Calculated properties

W2MoO9 [P-3m1], +2.4% biaxial strain in the (11-20) plane by DFT (r2SCAN) (remark: doubtful) -> harmonic mean of the directional hole effective masses 1.860 mₑ